Simulation summary

Task: estimate the r2SCAN+rVV10 result for atomic F adsorbed on fluorinated α-Al2O3(0001), with 15.3 bridging F per nm² (surface concentration 0.73E14 cm-2) (remark: the gap nearly closes, so it's sensitive to the cell and method; a bond of the surface opens).
Answer: shortest F-Al bond length between adsorbate and surface 1.62 Å

Q: What does HSE06 on r2SCAN geometries give for an O atom (bonded to 2 In and 2 Zn; 2.84 Å from the defect) at interstitial H (charge +1; as a hydroxyl; nearest metals Zn at 2.1 Å, Zn at 2.4 Å, In at 2.6 Å, In at 2.7 Å and Zn at 2.7 Å) in indium zinc oxide (amorphous, 1 In per 3 Zn) (remark: such values missed their lab check; a learned potential made the glass; includes a lasting rearrangement of the glass; the sign means little, as η is near 1)?
A: The C_Q (e²qQ/h) of ¹⁷O is 1.57 MHz.

Task: estimate the RPBE//r2SCAN+rVV10 result for the etch step *OH + *OH → *O + H2O(g) (H2O forming from OH and a neighbouring OH; once the site has reacted with 2 HBr) on adsorbate-free, SrO-terminated (001) slab of tetragonal SrTiO$_{3}$ (surface unit cell of 1.21 nm²) (remark: not checked against measurements; a higher saddle may lie on the way; the initial surface may have a lower form; the saddle covers only a later part of the step).
Answer: forward activation energy 0.34 eV and overall activation energy with desorption included, taken as the largest climb from any state to a later one 0.93 eV

Task: estimate the DFT (r2SCAN) result for an In atom (bonded to 4 O and 1 H; to 5 O without the defect; 1.90 Å from the defect) at an O vacancy holding two H (charge +2; as one H on metal and a hydroxyl; the missing O was bonded to 1 In and 3 Zn; nearest metals Zn at 2.0 Å, Zn at 2.0 Å, In at 2.1 Å, Zn at 2.4 Å and Zn at 3.6 Å) in amorphous oxide with a metal composition of In:Ga:Zn = 1:1:2 (remark: not checked against measurements; a learned potential made the glass; without the cell's charged background, about 0.2 eV higher per unit of positive charge; with the core hole its sign may differ).
Answer: In 1s BE shift (initial state only) vs. mean In BE of the defect-free film 0.49 eV and In 1s BE shift (initial state only, same atom, defective minus pristine) 0.50 eV